At the WC level, LuO7Sc2Ta (#20) (remark: doubtful) shows an electron effective mass of 1.09 m_e.
At the r2SCAN meta-GGA level, a neutral S vacancy (next to 3 Mg and 1 Zn) in MgZn3S2Se2 (P3m1) (32-atom cell, from the pure elements) shows a formation energy of 4.4 eV.
At the B3LYP level, ordered Ta0.5Nb0.5PO5 (#99) (remark: doubtful: it includes the strain energy of another functional's geometry) shows an energy of mixing from NbPO5 and TaPO5 in the P4/nmm structure of 1.348 meV/atom.
At the DFT (PBEsol) level, AlGaInO6Sc (#146) shows a formation energy of -2.5 eV/atom.
According to DFT (PBE), neutral V(Mo) in ordered W0.5Mo0.5Te2 (#187) (24-atom simulation cell, -1.5% equibiaxial strain parallel to (0001)) has a computed gap between filled and empty levels of 0.000 eV.
According to MACE-MPA-0 (machine-learned potential), the (11-20) surface of NiAs-type nickel bismuthide (#194) (film thickness 10.3 Å) has a surface energy of 0.8 J/m2.
At the r2SCAN meta-GGA level, the (100) surface of NiSi3Y (#65) (film thickness 7.8 Å) shows a density of states within about 0.2 eV of the Fermi level of 0.419 states/eV per atom.
According to r2SCAN meta-GGA, Cd6SeTe5 (#8) (remark: doubtful: it includes the strain energy of another functional's geometry) has a formation energy of -0.6 eV/atom.